{"compound": "α-cristobalite SiO2(101) with a single-silanol density of 4.9 nm⁻²", "system": "band of the antisymmetric C-H stretch of CH2 bonded to C and N (the lower in wavenumber of 2 such; one mode per cell) at the reacting site after the step O-H* + Hf(NEtMe)4 → O-Hf(NEtMe)3* + HNEtMe, 1.6 nm² cell", "method": "rev-vdW-DF2", "remark": "not checked against measurements; the product may have lower forms", "integrated IR absorption intensity per cell, polarised along the surface normal [km/mol]": 4.3}